gaseous TaCl4(dmp)⁻, doublet, anion of: tetrachloro(3-dimethylaminopropyl)tantalum / ωB97X-D3(BJ) / zero-point energy correction: 4.754 eV
bare (010) surface of NiSi (space group Pnma, b < a and b < c), Ni atom (bonded to 8 C) of intact adsorbed NiCp2, coverage 0.89 per nm² / r²SCAN ΔSCF on r²SCAN+rVV10 geometries (remark: its lab check passed, but had no case like this; the thin slab distorts; the surface is metastable, as it has a lower form; partly dissociated, with a bond stretched by over 18%; its calibration, in a metal, may not carry over; a charge-transfer final state, so the main line may lie higher; less sure for a transition metal in a compound) / Ni 2p3/2 core-electron binding energy (CEBE) from E_F on a scale anchored to one measured line: 853.26 eV
gas-phase reaction HfCl3(SH) → HfCl3 + SH / r²SCAN-D4//PBE0-D3(BJ) (remark: not checked against measurements) / bond dissociation enthalpy (BDE) at 298 K: 384.7 kJ/mol
amorphous In-Ga-Zn oxide (In:Ga:Zn = 2:3:1), Ga atom (with a share of the trapped electrons; neighbours O at 1.86, 1.92 and 1.94 Å; nearest metal In at 2.70 Å; 3.41 Å from the defect) at interstitial H (charge -1; as a hydroxyl; nearest metals Zn at 2.5 Å, Ga at 2.6 Å, In at 2.8 Å, In at 2.9 Å and In at 3.0 Å) / DFT-r2SCAN (remark: not checked against measurements; a learned potential made the glass; metals trap two of the electrons, and in HSE06 such forms are almost never as stable as charge +1; includes a lasting rearrangement of the glass; without the cell's charged background, about 0.2 eV higher per unit of positive charge; with the core hole its sign may differ) / initial-state contribution to the Ga 1s binding energy shift from the average over Ga atoms in the defect-free film: -0.14 eV / initial-state gallium 1s core-electron binding energy minus that of the same atom without the defect: 0.03 eV
amorphous SiO2 with 4.1 OH per nm², reaction OctPO3H2 → C8H18O3P* + H* (by O-H scission, opening one of the surface's Si-O bonds; OctPO3H2 = octylphosphonic acid), 2.90 nm² cell / optB88-vdW//r²SCAN+rVV10 (remark: not checked against measurements; one patch of a glass that a learned potential made; the slab has a lower form) / ΔE, separated reactants → adsorbed products: -2.05 eV
adsorbed BBr3 on W(110) / r²SCAN+rVV10//rev-vdW-DF2 (remark: the same calculation in rev-vdW-DF2 missed its lab check on binding energies; some starts fell apart, so it may be short-lived) / ΔG of adsorption at 200 °C and a pressure of 10 Pa, harmonic adsorbate model: 0.31 eV / ΔG of adsorption at 300 °C and a pressure of 10 Pa, harmonic adsorbate model: 0.57 eV / ΔG of adsorption at 400 °C and a pressure of 10 Pa, harmonic adsorbate model: 0.81 eV
structurally amorphous Ta36Al54N10, melt-quenched / DFT-PBEsol (remark: a learned potential made the glass) / closest N···N contact: 2.65 angstrom / shortest N–Ta distance: 1.95 angstrom / shortest N–Al distance: 1.86 angstrom / closest Ta···Ta contact: 2.61 angstrom / shortest Ta–Al distance: 2.58 angstrom / closest Al···Al contact: 2.45 angstrom
reaction 5/2 TiSi(s) + SiHCl3(g) → 7/4 TiSi2(s) + 3/4 TiCl4(g) + 1/2 H2(g) / rev-vdW-DF2 (remark: this method missed its lab check, putting depositions too far uphill) / E_elec(products) − E_elec(reactants): -0.43 eV / Δ_rG at 200 °C, p_i = 1 bar for every gas: -0.62 eV / Δ_rG at 300 °C, p_i = 1 bar for every gas: -0.66 eV / Δ_rG at 400 °C, p_i = 1 bar for every gas: -0.69 eV
the reaction CH3CNC(CH2)CH2* → CH2C(CH2)NCCH2* + H* on Al-terminated θ-CuAl2(001) / harmonic transition-state theory on rev-vdW-DF2 (remark: this method missed its lab check on barriers; the surface itself rearranges) / log10 of the forward rate coefficient in s⁻¹ at 200 °C: 3.9 / log10 of the forward rate coefficient in s⁻¹ at 300 °C: 5.5 / log10 of the forward rate coefficient in s⁻¹ at 400 °C: 6.6 / log10(k_rev/s⁻¹) at 300 °C, per site at unit coverages: 6.7
a free-standing (001) film of 2 cation layers cut from brookite (Pbca) TiO2, indexed on a 9.2 × 5.4 × 5.1 Å cell, bare / HSE06 on r²SCAN+rVV10 geometries (remark: not checked against measurements; the film left that phase as it relaxed, and what it became depends on the search; the k-mesh can miss a band edge) / two-surface average ionization energy (IE): 9.48 eV / average electron affinity (EA) of the top and bottom surfaces: 3.99 eV / computed band gap E_g (counting any surface states): 5.5 eV
zinc-blende InAs (space group F-43m), H on As's site, charge +2, H relaxed off the site, like an interstitial beside a vacancy, no free-carrier scattering, 1e20 defects/cm³ / PBEsol (partly with r²SCAN force constants) + T-matrix and Boltzmann transport (remark: the same calculation in r2SCAN missed its lab check on dopants that give free carriers; the defect's scattering is probably a little low; the host's gap nearly or wholly closes in this functional) / mean phonon-defect scattering rate at 0.5 THz (force-constant perturbation only): 1.3 ns⁻¹ / mean phonon-defect scattering rate at 1 THz (force-constant perturbation only): 100 ns⁻¹ / mean phonon-defect scattering rate at 1.5 THz (force-constant perturbation only): 80 ns⁻¹ / mean phonon-defect scattering rate at 2 THz (force-constant perturbation only): 85 ns⁻¹
surface-bound CCC on silicon-terminated tetragonal WSi2(112) / RPBE//rev-vdW-DF2 (remark: the same calculation in rev-vdW-DF2 missed its lab check; the surface itself rearranges) / reaction energy of formation from gaseous CH4 and gaseous H2: 6.13 eV
amorphous In-Ga-Zn oxide (In:Ga:Zn = 4:2:3), O atom (bonded to 3 In and 1 Ga at 1.92 to 2.24 Å), defect-free, quenched sample 3 / DFT-r2SCAN (remark: such values missed their lab check; a learned potential made the glass) / ¹⁷O QCC (C_Q): 1.68 MHz / EFG asymmetry parameter η: 0.31
lone antimony atom on a free-standing one-layer GaSe membrane with one missing Se atom in the top face / HSE06+rVV10 on r²SCAN+rVV10 geometries (remark: not checked against measurements; may not be converged) / crossing barrier from the upper face to the lower face, with the landed adatom as initial state: 3.93 eV / out-of-plane diffusion barrier across the sheet from the bottom side, from the landing site: 0.63 eV
dissociation C7H6O2 ⇌ C7H5O2⁻ + H⁺ in water, ligand, in any protonation state: benzoate / ωB97M-V/SMD//B3LYP-D4 with no outer waters and a literature proton hydration energy (remark: this method missed its lab check; the method's mean absolute error on like measurements is 3.0 log units) / pK_a at 25 °C: 5.4 / ΔG° of reaction at 25 °C: 31.1 kJ/mol
gas-phase dissociative ionization e⁻ + AsMe2 → AsMe + CH3⁺ + 2 e⁻ / r²SCAN-D4//ωB97X-D3(BJ) (remark: not checked against measurements) / thermochemical threshold E_th(0 K): 12.54 eV
monoclinic HfO2(-111) ALD starting surface with 2.3 terminal hydroxyls and 2.3 bridging hydroxyls (OH) per nm², reaction O-H* + MoF6 → O-MoF5* + HF (first ligand exchange), 1.31 nm² cell / RPBE//r²SCAN+rVV10 (remark: r2SCAN+rVV10 missed its lab check on barriers; other bonds change too) / barrier height referenced to the adsorbed state: 0.29 eV / transition-state energy relative to the separated reactants: 0.05 eV / E_b,rev referenced to the adsorbed products: 0.57 eV
isolated S⁰–Ga⁰ atom pair, lowest electronic state found, spin-unrestricted / scalar-relativistic r²SCAN / number of unpaired electrons (n_α − n_β) at r = 0.2 Å: 3 / number of unpaired electrons (n_α − n_β) at r = 0.25 Å: 3 / number of unpaired electrons (n_α − n_β) at r = 0.3 Å: 1 / number of unpaired electrons (n_α − n_β) at r = 0.35 Å: 3 / number of unpaired electrons (n_α − n_β) at r = 0.4 Å: 3 / number of unpaired electrons (n_α − n_β) at r = 0.45 Å: 1
N dangling bond (backed by two Si) near the interface of nitrided SiO2 on Si0.75Ge0.25(110) strained to Si, 0.3 Å into the amorphous SiO2 from interface 2, total charge +1, reaction: N-H + H in a bond of the channel → bare N + H2 / HISS (remark: one path at one site in one model; the atom ends bonded to another, not bare; a route with other bond changes is lower; not checked against measurements) / reverse reaction barrier: 2.02 eV
Ag substitution for Si at the (011) TB of C54 TiSi2, one solute atom per 1.13 nm², with a the shortest axis and c the longest / DFT-r2SCAN (remark: not checked against measurements; the fracture surfaces are metastable) / Rice-Wang strengthening energy per solute atom (positive = strengthening, negative = embrittling), solute in its most stable site on either fracture surface: -1.77 eV / change in work of separation per area, solute in the most favourable surface site on either side of the fracture: -0.25 J/m² / energy to transfer the solute from a substitutional site in bulk TiSi2 to its most stable site on either fracture surface: -2.15 eV
amorphous In-Ga-Zn oxide (In:Ga:Zn = 1:1:4), Zn atom (bonded to 4 O; 3.43 Å from the defect) at an O vacancy (charge 0; the missing O was bonded to 1 In, 1 Ga and 2 Zn; nearest metals Ga at 1.6 Å, Zn at 1.7 Å, In at 2.4 Å, Zn at 2.6 Å and Zn at 3.3 Å) / DFT-r2SCAN (remark: not checked against measurements; a learned potential made the glass; with the core hole its sign may differ) / initial-state contribution to the Zn 1s binding energy shift from the average over Zn atoms in the defect-free film: 0.37 eV / initial-state zinc 1s core-electron binding energy minus that of the same atom without the defect: 0.01 eV
amorphous In-Ga-Zn oxide (In:Ga:Zn = 1:1:2), H atom (neighbours Zn at 1.70 Å (which has 4 O), Ga at 1.96 Å (4 O); nearest O at 2.15 and 2.32 Å) at interstitial H (charge 0; as H on metal; nearest metals Zn at 1.7 Å, Ga at 2.0 Å, Zn at 2.3 Å, Ga at 2.5 Å and Ga at 3.4 Å) / HSE06 on r²SCAN geometries (remark: a learned potential made the glass; the structure isn't a minimum in HSE06; this form is never the stable one in HSE06) / s-channel spin population in the atom's projector augmented-wave sphere: 0.219 electrons
SiFCH3 adsorbed on Si-terminated PtSi(011) (axes b < a < c) / optB88-vdW//rev-vdW-DF2 (remark: the same calculation in rev-vdW-DF2 missed its lab check) / formation energy relative to CH4(g), SiH4(g), HF(g) and H2(g): -1.55 eV
RuAl(110) slab, initially bare, with S surface coverage of 1.0 atoms per square nanometre, 1.00 nm² cell / rev-vdW-DF2//r²SCAN+rVV10 (remark: r2SCAN+rVV10 missed its lab check on level shifts; r2SCAN+rVV10's magnetism here may be an artefact) / Φ: 5.04 eV / shift in work function (ΔΦ) caused by the surface modification: 0.11 eV